compound  symmetry  system  functional  computed energy band gap [eV]
Zr3NbGa2C2  P3m1  (11-20) surface, 6.5 Å film  hybrid DFT (HSE06)  0.00
LaIrRhAs2  P4/nmm  (100) surface, 6.5 Å film  DFT (PBEsol)  0.00
HfNb2N  #129  -  DFT (PBEsol)  0.00
Co4Ni3  #71  (100) surface plane, 4.9 Å thick film  r2SCAN+rVV10  0.00
MgZn4S4Te  #160  -  DFT (r2SCAN)  0.86
SrNiF6  #166  -  r2SCAN+rVV10  2.08
LiBaP  P63/mmc  (11-20) surface, 9.0 Å film  HSEsol  1.37
CuGePSe  R3m  (11-20) surface, 5.8 Å film  hybrid DFT (HSE06)  0.00
Zr2InAl  #139  (100) surface plane, 6.5 Å thick film  hybrid DFT (HSE06)  0.00
Au3Zn2Cu6  #12  -  BLYP  0.00
In3Ga3Al4P6Sb4  #8  -  SCAN  0.00
Hf3PtAl3Ge2  #189  (10-10) surface plane, 17.6 Å thick film  DFT (PBEsol)  0.00